crystal & space group & system & theory & remark & result \\
\hline
NbW₂Ge₂Si₄ & #42 & - & r2SCAN meta-GGA & - & density of states within about 0.4 eV of the Fermi energy 0.218 states/eV per atom \\
Cu8Ge & I4/mmm & (110) surface, 10.7 Å film & mBEEF & - & computed band-gap energy 0.0 eV \\
YFe₂BSi & #107 & (100)-oriented surface, 7.4 Å thick film & PET-OMat-S (machine-learned potential) & - & surface energy per unit area 2.0 J/m² \\
CoAgAl₂ & #225 & neutral silver monovacancy (V_Ag), supercell of 32 atoms & DFT (PBEsol) & doubtful: two programs disagree under PBEsol & net spin magnetization integrated over the cell 0.180 μB \\
RuCoNiAl & #119 & (100)-oriented surface, 5.4 Å thick film & r2SCAN meta-GGA & - & density of states within about 0.2 eV of the Fermi energy 0.839 states/eV per atom; near-E_F spin polarization -30.74 %; maximum atom-resolved spin moment 1.870 μB \\
niobium(II) oxide & #221 & lithium substitutional on niobium (Li_Nb), with 8.33% lithium & r2SCAN meta-GGA & - & cell length a 4.199 angstrom; average of the 4 shortest interatomic distances from the doping site 2.102 angstrom; per-atom volume change ΔV/V_0 -1.388 % \\
HfNb2Sb & Cmcm & - & DFT (PBEsol) & - & density of states within about 0.4 eV of the Fermi energy 0.718 states/eV per atom; Hill shear modulus 44.66 GPa; Young's modulus (Voigt–Reuss–Hill average) 122.2 GPa; polycrystalline Poisson's ratio ν (Hill average) 0.367 \\
TiMo₃S₄Se₄ & #156 & - & r2SCAN+D3(BJ) & - & density of states within about 0.4 eV of the Fermi energy 0.130 states/eV per atom \\
K2CdGeSe4 & I-4 & (100) surface, 7.5 Å film & HSE06 hybrid DFT & - & computed band-gap energy 2.4 eV \\
V₅RuSi₂ & #115 & neutral ruthenium monovacancy (v_Ru), supercell of 32 atoms & r2SCAN meta-GGA & - & average outward relaxation of the first-neighbor shell around the defect -0.010 angstrom; largest host-atom relaxation distance 0.156 angstrom \\
LiAlP₂S₆ & #15 & atomically thin sheet, 1L & HSEsol & - & E_vac − E_VBM 7.2 eV \\
K₂CuNbSe₄ & #70 & (010)-oriented surface, 16.7 Å thick film & HSE06 hybrid DFT & - & computed band-gap energy 2.0 eV \\
ordered Zr₀.₅Ti₀.₅O₂ & - & (110) thin film, thickness ≈ 7 Å, indexed as {100} in the underlying tetragonal cell & HSEsol & - & E_vac − E_VBM 8.7 eV \\
V2Sn & I4/mmm & (100) surface, 6.5 Å film & r2SCAN meta-GGA & - & electron work function 3.8 eV \\
BaSc2S3 & P-3m1 & Ta substituting for Sc, 1 in 8 & DFT (PBEsol) & - & cell length a 3.780 angstrom; lattice parameter c 9.858 angstrom; average of the 6 shortest interatomic distances from the doping site 2.563 angstrom; per-atom volume change ΔV/V_0 -1.280 % \\
Ti₃AlO & #63 & neutral aluminum antisite on the titanium site (Al_Ti) (15-fold site), relative to the pure elements, supercell of 30 atoms & PET-MAD-S 1.6 (machine-learned potential) & - & defect formation energy 1.2 eV \\
Bi₃O₄Br & #123 & lead substitutional on bismuth (Pb_Bi) (8-fold site), 1 out of 12 & MS1 & - & net spin magnetization integrated over the cell 1 μB; maximum atom-resolved spin moment 0.303 μB \\
Sr₂Au₃Ga₄Sb & #21 & silicon substitutional on gallium (Si_Ga) (site 2 of 3), 1 out of 12 & MS0 & doubtful: the cell isn't fully relaxed & density of states within about 0.4 eV of the Fermi energy 0.344 states/eV per atom \\
LaMoO4 & I41/amd & - & PBEsol+DMFT & - & largest paramagnetic-state d-shell local moment at long times 0.824 μB; largest instantaneous d-shell magnetic moment 1.631 μB; quasiparticle mass renormalization 3.558 \\
Mn₃GeC & #140 & nitrogen substitutional on carbon (N_C), 1 out of 8 & HSE06 hybrid DFT & doubtful: it includes the strain energy of another functional's geometry & ΔE_sub -0.7 eV \\
MgZr₃Pt₂PdAl₂ & #8 & neutral aluminum monovacancy (V_Al), relative to the pure elements, supercell of 27 atoms & PET-MAD-S 1.6 (machine-learned potential) & - & defect formation energy 2.4 eV \\
ordered K₀.₂Na₀.₈I & #139 & (110)-oriented surface, 9.8 Å thick film & r2SCAN meta-GGA & - & surface energy per unit area 0.1 J/m² \\
W₄C₃ & #166 & - & PET-OMat-S (machine-learned potential) & - & lowest zone-centre optic mode frequency (negative when imaginary) 78.57 1/cm \\
ordered Sr₁.₅Ca₀.₅SCl₂ & #6 & - & HSE06+D3(BJ) & - & B_0 28 GPa \\